- ScLuLi2O4 [P2/c]: hybrid DFT (HSE06) calculated direct band gap 6.02 eV
- Mn2ZnCs2Te4 [P42/nnm]: r2SCAN+rVV10 cell volume per atom 34.4 A^3/atom
- AuCs5P2 [R-3m]: hybrid DFT (HSE06) bulk modulus K at the HSE06 level 17 GPa, shear modulus (HSE06) 6 GPa, E (HSE06) 16 GPa
- WLu2O6 [P42/mnm]: DFT (PBE) calculated band-gap energy 2.71 eV
- Sc2TiB5 [Cmcm]: DFT (PBE) incompressibility 196 GPa
- MoBiI4Br2 [C2]: r2SCAN+rVV10 E(lowest non-FM order) − E(FM) -11 meV per magnetic atom
- BaNaAs [P63/mmc]: r2SCAN+rVV10 E_form -1.03 eV atom⁻¹
- Cu3CsOTe [P3m1]: DFT (r2SCAN) net magnetization 0.00 μB per atom